crystal; system; method; remark; lowest-formation-energy charge state across the whole amorphous InGaZnO4 band gap [e]
tantalum on the aluminum site near the interface of a-Al2O3 on a-InGaZnO4; 0.4 Å from interface 2 in a-Al2O3, coordinated by 4 O; r2SCAN meta-GGA; "one site in one model; shallow levels aren't counted; includes a wider rearrangement of the stack"; 2